Computed values

pristine hexagonal La2O3(0001), band of the antisymmetric C-H stretch of CH3 bonded to Si (the lower in wavenumber of 2 such; 5 modes per cell) at the reacting site after the step SiMe3(NMe2) → SiMe3* + NMe2*, A_cell = 1.2 nm²; DFT (PBEsol) (remark: such values missed their lab check in r2SCAN+rVV10; the product may have lower forms); intensity-weighted mean harmonic frequency 2997 cm-1
borophosphosilicate glass with three B and two P to 14 Si (modelled as Si28B6P4O75), reaction B-O + H2S → B-SH + H-O of one molecule with one B-O bond, at one 1.38 Å bond picked as typical, with the attacked B bonded to 3 O, and the leaving O to 1 B and 1 P at an angle of 142° to the bond; r²SCAN+rVV10 (remark: not checked against measurements; the glass is a bond-switching model); insertion energy of the intact molecule from the gas phase to a site beside the bond in the empty glass -0.15 eV
Ta(N(CH3)2)5(NH3)* → Ta(N(CH3)2)4(NH3)* + N(CH3)2* on N-terminated ε-TaN(10-11); optB88-vdW//rev-vdW-DF2 (remark: this method puts whole depositions too far uphill); surface reaction energy ΔE, each adsorbate in its own cell -2.94 eV
reaction AlH3(N(CH3)3)* → AlH3* + N(CH3)3* on Al/Cu-terminated η2-CuAl(001) (axes b < c < a); r²SCAN+rVV10//rev-vdW-DF2 (remark: the same calculation in rev-vdW-DF2 missed its lab check; the saddle has no imaginary mode on a rigid slab); activation barrier relative to the adsorbed reactant 1.53 eV; transition-state energy relative to the gas-phase reactant -0.95 eV
α-cristobalite SiO2(101) with 4.9 single silanols per nm², reaction O-Si(OEt)3* + N2H4 → O-Si(OEt)2(NHNH2)* + EtOH (co-reactant's ligand exchange; following O-H* + Si(OEt)4 → O-Si(OEt)3* + EtOH; the grafted Si is bonded to one O of the surface), 1.63 nm² cell; r²SCAN+rVV10; highest occupied level of the slab relative to the vacuum level after the reaction and removal of any gaseous product -6.45 eV; slab LUMO energy relative to vacuum after the reaction step (any gaseous product removed) -0.83 eV; outward dipole moment change Δμ per cell after the reaction step, relative to the surface before it, excluding any gas-phase product 0.26 e Å
Si(001)–Si2N2O interface, N vacancy (charge +1; 3.2 Å into the amorphous Si2N2O from the interface; nearest its centre are Si at 1.5 Å, Si at 1.8 Å and O at 2.4 Å) in a stack; PBEsol on HSE06 geometries (remark: atoms' shifts narrowly missed their lab check; one small model of the interface); defect-induced initial-state Si 2p core-level shift for one atom 2.9 Å from the defect center 0.31 eV; initial-state ΔBE(N 1s) due to the defect (single atom, lower ΔBE of 2 site types 2.9 Å from defect center) 0.28 eV; defect-induced initial-state N 1s binding-energy shift for one atom 2.9 Å from the defect center (higher-valued of 2 site types at that distance) 0.49 eV; initial-state ΔBE(N 1s) due to the defect (single atom, lower ΔBE of 2 site types 3.0 Å from defect center) 0.08 eV; defect-induced initial-state N 1s binding-energy shift for one atom 3.0 Å from the defect center (higher-valued of 2 site types at that distance) 0.52 eV; defect-induced initial-state N 1s core-level shift for one atom 3.2 Å from the defect center 0.08 eV
molybdenum carbide MoC [P-6m2, No. 187], vacancy-assisted Cr migration, occupying the Mo lattice site, associated with a missing Mo atom; RPBE on r²SCAN geometries; transition-state chromium magnetic moment 0.34 μB
cubic Sc2O3, Ti_{i} diffusion, path: the lowest for long-range travel, charge +2; r2SCAN meta-GGA (remark: the supercell may bias an open shell's anisotropy; not checked against measurements); lowest eigenvalue of the saddle-point elastic dipole tensor relative to the orientation-averaged ground state (positive for lattice expansion) -10.8 eV; middle eigenvalue of ΔP = P_saddle − ⟨P_ground state⟩, with ⟨ ⟩ the average over orientations (positive for lattice expansion) 2.2 eV; maximum eigenvalue of the elastic dipole difference P_saddle − ⟨Pgs⟩, with ⟨ ⟩ the average over orientations (positive = expansive) 16.8 eV